DFT results

O-doped 3C-SiC (F-43m) with 3.12% of the C sites substituted (1.5×10²¹ cm⁻³) (neutral dopant in a 3m configuration, repeated periodically, cell clamped at the dopant-free r2SCAN lattice, SO coupling ignored) was studied in r2SCAN meta-GGA (remark: not checked against measurements; another form is close in energy, and other methods may prefer it), where its electron–dopant coupling strength (RMS matrix element × cell volume, Δk = 1.44 Å⁻¹, 0.00 eV from the CB edge) equals 140 eV Å³.
An O atom (bonded to 1 Ga and 2 Zn; 3.90 Å from the defect) at interstitial H (charge -1; as H on metal; nearest metals Ga at 1.6 Å, Zn at 1.8 Å, Ga at 3.0 Å, Ga at 3.1 Å and Ga at 3.2 Å) in amorphous ternary oxide containing gallium and zinc in a mole ratio of 2 to 1 was studied in r2SCAN meta-GGA (remark: not checked against measurements; a learned potential made the glass; usually not the lowest form at this charge; includes a lasting rearrangement of the glass; without the cell's charged background, about 0.2 eV higher per unit of positive charge; with the core hole its sign may differ), where its O 1s XPS binding energy shift (initial-state approximation) referenced to the mean of all O sites in the defect-free film equals -0.64 eV and its initial-state ΔBE(O 1s) vs. the same atom without the defect equals -0.08 eV.